bare Cu(111), reaction HfCpCl3 → Hf(C5H5)Cl2* + Cl* (HfCpCl3 = trichloro(cyclopentadienyl)hafnium), 0.88 nm² cell
functional: r²SCAN+rVV10
dTS(Hf–Cl) of the bond cleaved in the reaction: 2.96 Å
lower bound on the imaginary frequency of the transition state: 42 cm-1
ZPE correction to ETS (reference: separated reactants): -0.01 eV